Simulation summary

According to r²SCAN on HSE06 geometries, C$_{O}$-N$_{O}$ in monoclinic hafnium oxide (P2$_1$/c) (charge 0, spin 1/2, on the O site with 4 Hf at a mean 2.20 Å and the O site with 3 Hf at a mean 2.08 Å, about C1 symmetry, nucleus: Hf with 6 O at 2.05 to 2.25 Å and 1 N at 2.55 Å, 3.87 Å from the atom with the most spin) (remark: this charge is never the stable one; the isotropic part lacks core polarization) has an isotropic ¹⁷⁷Hf hyperfine coupling a of 11.3 MHz and an axial ¹⁷⁷Hf hyperfine coupling b (A∥ = a + 2b) of 1.46 MHz.